{"formula": "reaction MoI4* + SiH3* → MoI3* + SiH3I* on Si-terminated hexagonal MoSi2(10-11)", "xc": "optB88-vdW//rev-vdW-DF2", "remark": "the same calculation in rev-vdW-DF2 missed its lab check; the surface itself rearranges; close to its periodic image, so may depend on the cell's size; only an estimate, as no saddle converged; further bonds break past the saddle", "activation barrier from the separately adsorbed reactants [eV]": 1.34}
{"formula": "polar o-Hf0.5Zr0.5O2 with 6.25% of the cations replaced by Ce", "case": "(111) film at +1% biaxial strain, one quasi-random Hf15Zr15Ce2O64 cell, lowest unconstrained path found for polarization reversal in 32 formula units", "xc": "r2SCAN", "remark": "not checked against measurements; its saddle is one of uniform reversal", "switching barrier [meV per formula unit]": 44.2}
{"formula": "one Pd atom on free-standing pristine monolayer InSe", "case": "where it lands, in a periodic sheet of 64 atoms", "xc": "r2SCAN+rVV10", "highest filled level relative to the vacuum (on the atom's side) [eV]": -6.05, "lowest empty level relative to the vacuum (on the atom's side) [eV]": -4.27}
{"formula": "noncentrosymmetric orthorhombic Pca2₁ polymorph of ZrO2", "case": "clamped to the polar phase's (001) plane at -1% biaxial strain, in its own lowest orientation", "xc": "r2SCAN+rVV10", "effective coordination number of Zr": 6.8, "mean bond length of Zr [Å]": 2.139, "effective coordination number of O": 3.4, "mean bond length of O [Å]": 2.137}
{"formula": "amorphous Al2O3 surface with an OH density of 7.2 nm⁻²", "case": "MoO2Br2 adsorbed on a full inhibitor layer of acetylacetone (enol) (bound by Hacac + OH* → C5H7O2* + H2O; 3.6 per nm²), less one molecule per cell,, 1.11 nm² cell, gas at 10 Pa", "xc": "transition-state theory on rev-vdW-DF2//r2SCAN+rVV10", "remark": "not checked against measurements; one patch of a glass that a learned potential made; the slab has a lower form; with estimated vibrations", "log10 of the equilibrium fractional coverage by the intact molecule, ignoring reactions (400 °C)": -8.2}
{"formula": "gas-phase dissociative ionization e⁻ + YMeCl2 → YCl2⁺ + CH3 + 2 e⁻", "xc": "PBE0-D3(BJ)//ωB97X-D3(BJ)", "remark": "not checked against measurements", "thermochemical threshold energy at 0 K [eV]": 9.39}
{"formula": "amorphous SiO2 with free OH at a surface density of 1.4 groups/nm²", "case": "one impact of a neutral 15 eV Ar atom, incident along the normal, aimed at a point 0.1 Å from the highest Si atom, on a line that passes 1.28 Å from O at the top and 1.96 Å from H 0.1 Å above the top, slab at 0 K, at the moment of the greatest force on the projectile", "xc": "r2SCAN molecular dynamics", "remark": "one trajectory, not a mean; a learned potential made the glass", "force on the projectile [eV/Å]": 18.5, "distance from the projectile to the nearest Si atom [Å]": 1.76, "depth of the projectile (below the host's highest atom, negative above it) [Å]": -0.65, "kinetic energy of the projectile [eV]": 2.36}
{"formula": "anatase TiO2 with 3 Sc for Ti and 1 interstitial Sc in 12 formula units", "case": "lowest arrangement found, stress-free, space group P1", "xc": "r2SCAN+rVV10", "remark": "not checked against measurements", "mean bond length of Ti [Å]": 1.935, "shortest bond of Ti [Å]": 1.819, "effective coordination number of Ti": 5.4, "largest displacement of Ti from its ideal site [Å]": 0.28, "mean bond length of Sc [Å]": 2.073, "shortest bond of Sc [Å]": 1.981}
{"formula": "wurtzite-structure AlN with 16.7% of its cation sites occupied by Lu", "case": "(0001) film at +3% biaxial strain, one quasi-random Al40Lu8N48 cell, single domain", "xc": "LDA", "remark": "not checked against measurements", "elastic constant C11 [GPa]": 295, "elastic constant C12 [GPa]": 118, "elastic constant C13 [GPa]": 121, "elastic constant C33 [GPa]": 210, "elastic constant C44 [GPa]": 115}
{"formula": "N–Ba pair (neutral atoms, isolated)", "case": "lowest electronic state found, head-on collision, by centre-of-mass energy", "xc": "scalar-relativistic PBE0", "remark": "not checked against measurements", "distance of closest approach (at 1000 eV) [Å]": 0.4597, "distance of closest approach (at 3000 eV) [Å]": 0.2962}
{"formula": "gas-phase dissociative electron attachment e⁻ + InMe3(OH2) → InMe2(OH2)⁻ (as loosely held pieces) + CH3", "xc": "r2SCAN-D4//ωB97X-D3(BJ)", "remark": "not checked against measurements", "thermochemical threshold energy at 0 K [eV]": 1.26}
{"formula": "reaction Ru(dmpd)2(g) + 3/2 CH3OH(g) → Ru(s) + 7 C2H4(g) + 3/2 CO(g)", "case": "dmpd: 2,4-dimethylpentadienyl", "xc": "RPBE//rev-vdW-DF2", "remark": "this method missed its lab check, putting depositions too far uphill", "electronic reaction energy [eV]": 2.89, "reaction free energy with each gas at 1 bar (200 °C) [eV]": -2.45, "reaction free energy with each gas at 1 bar (300 °C) [eV]": -3.44, "reaction free energy with each gas at 1 bar (400 °C) [eV]": -4.43}